Within DFT (PBEsol), arsenic on the antimony site in YGa2Sb (yttrium gallium antimonide) in P4/mmm (1 out of 8) is found to have a substitution energy E_sub of -0.14 eV. Selenium on the bismuth site in Rb-Mg-Bi compound RbMgBi in P4/nmm (1 out of 8) was studied in PET-OMAD-S (machine-learned potential), where its substitution energy E_sub equals -1.30 eV. Within r2SCAN+rVV10, Ca substituting for Na in CsNa2H3 in Immm (1 in 18) is found to have a substitution energy E_sub of 0.59 eV. Within r2SCAN+rVV10, antimony on the selenium site in CoK5O2Se in P4/mmm (1 out of 4) (remark: doubtful: it includes the strain energy of another functional's geometry) is found to have a substitution energy E_sub of 2.32 eV.